Calculated properties

crystal	symmetry	case	theory	remark	indium-115 isotropic HFC constant [MHz]	¹¹⁵In dipolar hyperfine coupling T (A∥ = A_iso + 2T) [MHz]
c-In2O3	-	F_{i}–F_{i} center, charge -1, spin 1/2, about C1 symmetry, nucleus: In with 1 F at 2.16 Å and 6 O at 2.16 to 2.26 Å, 2.16 Å from the atom with the most spin	r2SCAN on HSE06 geometries	the isotropic part lacks core polarization	-70.2	-1.61
monoclinic InGaZnO4	P2/m	point defect S_{O}, Ga and Zn ordered in rows, charge +3, spin 1/2, on the O site with 3 In and 1 Zn at a mean 2.12 Å, about C1 symmetry, nucleus: In with 6 O at 2.14 to 2.23 Å, 4.22 Å from the atom with the most spin	HSE	this charge is never the stable one; the isotropic part lacks core polarization	0.55	7.72